Calculated properties

monoclinic hafnia (space group No. 14), v_{O}–W_{Hf} center, charge 0, spin 1, on the O site with 4 Hf at a mean 2.20 Å, about C1 symmetry, nucleus: W with 6 O at 2.06 to 2.19 Å, part of the defect and with the most spin; r²SCAN on HSE06 geometries (remark: transition-metal guests' couplings missed their lab check; the orbital term is left out, and may be large; the isotropic part lacks core polarization; in a test radical the isotropic part was over 25% off the all-electron value); anisotropic ¹⁸³W hyperfine coupling constant b (A∥ = a + 2b): 7.22 MHz